DFT results

Cd3Zn5S6Te2 [P3m1, no. 156] by r2SCAN+D3(BJ)-ATM → average electron effective mass 0.16 m0
α-V2O5 [Pmmn] by DFT-r2SCAN → average electron effective mass 2.75 m0
C7H5Br2NO2 [P-1, no. 2] by rVV10 (remark: doubtful) → average electron effective mass 5.50 m0
C3H12AlN [R3m, no. 160] by v2-sregTM (remark: doubtful) → average electron effective mass 1.79 m0
BaLa2O4 [Cmcm] by vdW-DF-C09 → average electron effective mass 0.73 m0
GeH3Cl [Cmc21, no. 36] by HSE06+D3 → average electron effective mass 0.57 m0
MgMn2GeO6 [R3, no. 146] by DFT-r2SCAN (remark: not the ground state) → average electron effective mass 1.47 m0
CuCdAlSe3 [Cm] by DFT-PBEsol (remark: doubtful: the gap is so narrow that the bands may be inverted) → average electron effective mass 0.06 m0
Hf2FePtSb2 [I-42d, no. 122], biaxially strained by +2.4% in the (001) plane, cell otherwise fixed by DFT-PBEsol → average electron effective mass 0.47 m0
Cs2YbBrCl3 [Cmmm, no. 65] by mTASK → average electron effective mass 0.66 m0
Ag2ZnSiS4 [Pc], at 3 GPa by GLLB-SC → average electron effective mass 0.23 m0
N [P42/mnm, no. 136] by vdW-DF-C09 → average electron effective mass 1.21 m0
Ga2Si2O7 [C2/m, no. 12] by SCAN → average electron effective mass 0.39 m0
Pb3Be3S2Se4 [Cm, no. 8] by DFT-r2SCAN → average electron effective mass 1.13 m0
AlGa2N3 [Cmc21, no. 36], -4.5% [001] uniaxial strain, lateral dimensions fixed by DFT-PBEsol → average electron effective mass 0.25 m0
Na2Ge2Se5 [P21/c] by vdW-DF-C09 → average electron effective mass 0.27 m0
HHgOF [Pmn21, no. 31] by DFT-r2SCAN (remark: doubtful: two programs disagree under PBEsol) → average electron effective mass 0.33 m0
Ca2LaRuO6 [P-1, no. 2] by DFT-r2SCAN → average electron effective mass 1.06 m0
MgHgS2 [C2/c, no. 15] by SCAN+rVV10 (remark: doubtful) → average electron effective mass 0.31 m0
Ge4TeF6 [R3] by rev-vdW-DF2 → average electron effective mass 0.90 m0
C10H18 [P21/c], at 0.5 GPa by rVV10 (remark: doubtful) → average electron effective mass 1.85 m0
NbSeSH [R3m, no. 160], -4.5% uniaxial strain parallel to [11-20] by HSE06+D3 (remark: doubtful) → average electron effective mass 0.61 m0
Sr2CdZnO2Se2 [P3m1, no. 156], cell parameters taken from Sr2CdZnO2S2 by vdW-DF-cx → average electron effective mass 0.20 m0
In3AlP3As [P3m1, no. 156], -0.75% (0001) biaxial strain by DFT-PBEsol → average electron effective mass 0.07 m0
monoclinic ZrO2, shear strain of +1.5% between the [010] and [100] directions by DFT-PBEsol → average electron effective mass 1.41 m0
Al6As5Sb [Pm, no. 6] by v2-sregTM (remark: doubtful) → average electron effective mass 0.32 m0
CaMoO4 [I41/a], at 16 GPa by DFT-PBEsol → average electron effective mass 3.52 m0
CsMg3CdAs3 [Pmm2, no. 25] by EV93 → average electron effective mass 0.39 m0
AlGa4NP4 [P1, no. 1] by DFT-r2SCAN (remark: doubtful) → average electron effective mass 0.35 m0
C3H6N10O3 [P1, no. 1], pressure: 6 GPa by r2SCAN+rVV10 (remark: doubtful) → average electron effective mass 4.52 m0
Ne [Im-3m, no. 229] by rSCAN → average electron effective mass 0.77 m0; vs expt.: Ne (solid, Fm-3m): electron mass = 0.5 m_e (from Wannier series of CH3I impurity, impurity exciton spectra)
In5AlP6 [Pm] by DFT-r2SCAN → average electron effective mass 0.11 m0